Simulation summary

crystal  symmetry  case  method  remark  result
aqueous conversion of [Si(C3H2O4)2(OH)2]²⁻ (octahedral, singlet, ligand bound by 4 carboxyl O) to [Si(C3H2O4)2(OH)2]²⁻ (trigonal bipyramidal, singlet, ligand bound by 3 carboxyl O)  -  ligand, in any protonation state: malonate  ωB97M-V/SMD//B3LYP-D4 with 12 explicit outer waters and a learned potential's vibrations  not checked against measurements; unsure by about 10 kJ/mol  standard-state Gibbs free energy change (25 °C) 15.0 kJ mol⁻¹
(110)-oriented rock-salt MgO/ZnO superlattice  -  3 and 1 cation planes in turn, stress-free, space group Pmmm, pseudocubic axes a ≤ b, single domain at 0 K and fixed strain  r2SCAN+rVV10 with PBEsol's Born charges and ε∞  not checked against measurements; r2SCAN+rVV10 misses the rise in permittivity seen in real (Be,Mg)O films  Tr(ε_static)/3 11.8; out-of-plane static dielectric constant 11.3; static dielectric constant along a 11.8; static κ along the b axis 11.8; total (ionic + electronic) dielectric constant in the c direction 11.7
hydrogen-passivated Si(100)-2×1 surface with one H bonded to each dimer Si atom  -  reaction Si-H* + Al(acac)3 → Si-Al(acac)2* + Hacac (ligand exchange on a hydrogen-ended surface), computational cell spanning 1.18 nm^2  r2SCAN+rVV10  crowded by its periodic images; so low a frequency is only rough  lower limit for the imaginary reaction-coordinate frequency of the activated complex 69 cm^-1
bixbyite Y2O3  -  O–Zr complex (O_i–Zr_Y), charge state +1, at the Y site coordinated by 6 O at 2.25–2.33 Å  r2SCAN  such values missed their lab check  O 1s binding energy shift relative to defect-free bulk in the initial-state approximation (single atom 3.1 Å from the defect centre) 0.72 eV; O 1s binding energy shift relative to defect-free bulk in the initial-state approximation (single atom 3.5 Å from the defect centre) 0.23 eV; O 1s binding energy shift relative to defect-free bulk in the initial-state approximation (single atom 3.8 Å from the defect centre) 0.25 eV; O 1s binding energy shift relative to defect-free bulk in the initial-state approximation (single atom 3.9 Å from the defect centre) 0.24 eV; O 1s binding energy shift relative to defect-free bulk in the initial-state approximation (single atom 4.1 Å from the defect centre) 0.39 eV
bixbyite In2O3  -  H–N complex (H_i–N_O), N↑ − N↓ equivalent to 0 μB at q = +2 and 1 μB at q = +1, higher-lying local minimum at q = +2  HISS  one charge is never the lowest (negative U); a lower electronic state was found; one vibration describes it poorly; the host also self-traps holes; from an extrapolated curve; such barriers missed their lab check, and real ones can be far lower  Marcus activation energy for hole capture by the defect in charge state +1 0.25 eV
interstitial C near the interface of SiO2 on the polar faces of 4H-SiC (model 3)  -  5.4 Å into the 4H-SiC from interface 2, the C face, (000-1), of 4H-SiC against SiO2, bonded to 1 C + 2 Si at charge +2, bonded to 4 Si at charge -2, Fermi level at the VBM of 4H-SiC, against graphite  HSE06  one site in one model; the defect moves or rebonds away from this site; its depth differs with its charge; not checked against measurements  formation energy of the -2 charge state 12.12 eV
amorphous oxide of Ga and Zn in the atomic ratio 1:5  -  Zn atom (bonded to 4 O; to 5 O without the defect; 2.35 Å from the defect) at an O vacancy (charge 0; the missing O was bonded to 4 Zn; nearest metals Zn at 1.6 Å, Zn at 1.7 Å, Zn at 1.9 Å, Zn at 2.4 Å and Zn at 3.1 Å)  HSE06 on r2SCAN geometries  such values missed their lab check; a learned potential made the glass  nuclear quadrupole coupling constant C_Q of ⁶⁷Zn 18.8 MHz
product complex of the gas-phase ligand exchange Sb(N(CH3)2)3 + AlCl3 → Sb(N(CH3)2)2Cl + Al(N(CH3)2)Cl2  -  spin-zero state  PBE0-D3(BJ)//ωB97X-D3(BJ)  not checked against measurements  ΔH(298 K) relative to separated reactants -205.4 kJ mol⁻¹
wet-etch step in which HCl in water breaks the In-O bond of the In2O3 cluster model InCl2(H2O)-OIn(OH)2(H2O)  -  explicit solvation by 3 extra waters, 1 molar etchant in preassociated form, bond from metal to entering group formed first  ωB97M-V/SMD//B3LYP-D4  this method missed its lab check; the metal has fewer neighbors than in many solids, so may react far more easily than its film; the metal may hold too few waters; ωB97M-V's barriers on metals are below measured ones; forms with a further bridge, which can be much lower, were left out  in vacuo electronic energy contribution to the free energy of activation at 25 °C -40.6 kJ mol⁻¹; continuum solvation term of the activation Gibbs energy ΔG‡ at 25 °C 88.3 kJ mol⁻¹; ΔZPE term of the free-energy barrier ΔG‡ at 25 °C -4.5 kJ mol⁻¹; thermal contribution to the activation enthalpy (excluding zero-point energy) at 25 °C -0.5 kJ mol⁻¹; entropic component of the activation free energy (−TΔS, 25 °C) -0.4 kJ mol⁻¹
bare Ir(111)  -  band of the symmetric C-H stretch of CH3 bonded to N (5 modes per cell) at the reacting site after the step Hf(NMe2)4 → Hf(NMe2)3* + NMe2*, 1.0 nm² cell  r2SCAN+rVV10  not checked against measurements; the product may have lower forms  out-of-plane IR intensity per cell 86 km/mol
[Ta(C2H4O2)(OH)4]⁻(aq)  -  distorted octahedral, singlet, ligand bound by 2 alcohol O; ligand, in any protonation state: ethylene glycol  B3LYP-D4/C-PCM with no outer waters  -  bond length from Ta to the ligand's alcohol O 2.006 angstrom; minimum Ta–OH bond distance 1.990 angstrom; d_max(Ta–OH) 2.020 angstrom
γ-InSe:Sn (R3m) with 3.12% of In replaced by Sn (5.3 × 10^20 cm^-3)  -  bulk layered crystal, periodic array of neutral dopants, site beside 3 Se and 1 In (in its layer's upper half, along z), at the undoped r2SCAN+rVV10 lattice, site symmetry m, no spin-orbit coupling  LAK on r2SCAN+rVV10 geometries  not checked against measurements; another form is close in energy, and other methods may prefer it; the conduction band edge is ill-defined  shift ΔE of the lowest CBM-derived majority-spin level upon doping -0.533 eV; fraction of the majority-spin conduction-band-edge spectral weight in the lowest of its split levels 30 %; energy shift upon doping of the second-lowest majority-spin level of the split conduction band minimum 0.113 eV; majority-spin spectral weight of the second-lowest split conduction-band-edge level 66 %
Si(OH)-Si + OH⁻ reaction in water (Si–Si cleavage, (111)-like corner of the H-capped Si10 cage)  -  with 3 extra explicit water molecules and 1 M etchant, via an associative route  LC-ωPBE-D3(BJ)/SMD//B3LYP-D4  this method missed its lab check  Gibbs energy change ΔG for forming the prereaction complex from the separated reactants at 25 °C -14.7 kJ mol⁻¹; ΔG at 25 °C from the separated reactants to the first transition state (Si–O bond formation with hydrogen transfer) 48.4 kJ mol⁻¹; free energy of the adduct intermediate relative to the isolated reactants at 25 °C 22.9 kJ mol⁻¹; Gibbs free energy of TS2 (Si–Si cleavage and H transfer) relative to the separated reactants at 25 °C 47.2 kJ mol⁻¹; free energy of the product complex with respect to the isolated reactants at 25 °C -63.6 kJ mol⁻¹
cubic BAs  F-43m, no. 216  substitutional Cu on the B site, charge -2, atom: B with 4 As at 2.05 to 2.08 Å, 3.4 Å from the defect  PBEsol ΔSCF on r2SCAN geometries  such values missed their lab check, which had only other elements; one k-point can split like atoms by about 0.3 eV  B 1s core-level shift (CLS) referenced to the ideal bulk crystal -0.86 eV
alpha-Al2O3  -  interstitial Ag atom, net charge +1 e  r2SCAN  metastable, as the same atoms form a lower defect  ⟨q_Bader⟩ over 6 O atoms at 2.2 Å from the defect centre -1.60 e; ⟨q_Bader⟩ over 2 Al atoms at 2.3 Å from the defect centre 2.48 e; ⟨q_Bader⟩ over 4 Al atoms at 2.8 Å from the defect centre 2.51 e; ⟨q_Bader⟩ over 2 Al atoms at 2.9 Å from the defect centre 2.51 e; Bader charge of one O atom 3.3 Å from the defect center -1.67 e
(Sr, Ta) co-doped monoclinic HfO2 (P21/c) with 6.25% Sr and 12.5% Ta on the cation sites  -  zero external stress, random alloy modelled by one Hf26Ta4Sr2O64 SQS  r2SCAN+rVV10  -  ECN of Ta 6.4; mean bond distance of Ta to its bonded neighbours 2.034 angstrom; ECN of Hf 6.7; mean bond distance of Hf to its bonded neighbours 2.126 angstrom; ECN of Sr 6.8; mean bond distance of Sr to its bonded neighbours 2.373 angstrom